First-principles data

With PET-MAD-S 1.6+D3(BJ) (machine-learned potential), we obtain for CdSiN$_{2}$ in I-42d (under biaxial strain of +2.4% in the (001) plane) (remark: without LO-TO splitting) a highest phonon wavenumber at q = 0 (without LO–TO splitting) of 913 cm^-1.

Calculations on AlB$_{5}$Sb$_{5}$As in Pm with PET-OMat-S (machine-learned potential) yield a compression modulus of 88 GPa.